First-principles data

The (011) facet of orthorhombic Fe$_{2}$Pd (Immm) was studied in r²SCAN, where its surface energy equals 1.8 J/m².
Within r²SCAN+U, tetragonal GaTiSbO$_{6}$ (P4$_{2}$nm) is found to have a mean linear CTE at 300 K (r2SCAN+U, full QHA) of 5.5 ×10⁻⁶ K⁻¹, a r²SCAN+U fraction of the positive part of CTE(300 K) compensated by modes with γ$_{i}$ < 0 of 0.00 % and a ratio of lattice thermal conductivity to linear thermal expansion coefficient at 300 K (r2SCAN+U) of 2.77 MW/m.
tetragonal CdFe$_{2}$F$_{6}$ (P4$_{2}$/mnm) was studied in r²SCAN+U, where its shear modulus G equals 29 GPa and its E-modulus equals 78 GPa.
Within r²SCAN, from the optical spectrum, orthorhombic Nd$_{14}$Bi$_{6}$O$_{15}$ (Immm) is found to have a plasma frequency of the conduction electrons of 2.70 eV.
triclinic Sr$_{2}$RuC$_{18}$H$_{18}$Br$_{6}$ (P$\bar{1}$) was studied in r²SCAN+rVV10, where its mean atomic volume equals 12 Å³ per atom.
Within r²SCAN+rVV10, CdInPS (R3m) is found to have a mean atomic volume of 25 Å³ per atom.
cubic RuSi (ruthenium monosilicide) (F$\bar{4}$3m) was studied in HSEsol, where its formation enthalpy equals 0.3 eV/atom. When RuSi (phase not stated) is measured, the formation enthalpy is -15.9 kcal/mol (298 K).
LiInO2 (Pna21) was studied in r²SCAN, where its electronic contribution to the dielectric constant equals 3.69, its frequency of the lowest-lying optic mode at the zone centre equals 79 cm-1, its highest Γ-point phonon frequency including LO–TO splitting equals 677 cm-1 and its mean wavenumber of the polar vibrational modes equals 326 cm-1.
tetragonal MgC$_{2}$ (magnesium acetylide) (P4$_{2}$/mnm) was studied in a fit to the RPA's screening (on r²SCAN's bands), where its range-separation parameter equals 1.33 Å⁻¹.
rhombohedral LiGa$_{2}$SnSb (R3m) was studied in r²SCAN+rVV10, where its bulk elastic modulus equals 50 GPa.
monoclinic Ga$_{4}$TiO$_{8}$ (C2/m) was studied in r²SCAN, where its formation enthalpy equals -2.4 eV/atom.
The (3$\bar{2}$1) facet of triclinic ordered In$_{0.3}$Ga$_{0.2}$Al$_{0.5}$Sb$_{0.8}$As$_{0.2}$ (P1) was studied in r²SCAN, where its surface energy equals 0.6 J/m².
Within r²SCAN, orthorhombic Zn$_{3}$In$_{2}$As$_{2}$Se$_{2}$S (Imm2) is found to have a formation energy ΔE$_{cp}$ relative to the most competing phases of 45 meV/atom.
LiCu3S8 (R-3) was studied in r²SCAN, where its 633 nm reflectivity contrast between light polarizations equals 17 points, its ⟨ε$_{2}$^inter⟩ (λ = 800–2500 nm) equals 12.0, its volume-normalized absorption cross-section of a small spherical particle in water, averaged over λ = 700–1350 nm equals 26.0 μm² per μm³ and its volume-normalized absorption cross-section of a small spherical particle in water, averaged over λ = 400–700 nm equals 13.3 μm² per μm³.
Within r²SCAN, pyrite-type MgSe$_{2}$ (Pa$\bar{3}$) is found to have a bulk elastic modulus of 55 GPa.
Within r²SCAN, tetragonal CsBa$_{5}$Ru$_{2}$H$_{12}$OF (P4/m) is found to have a calculated smallest valence-to-conduction band separation at the same k-point of 2.42 eV.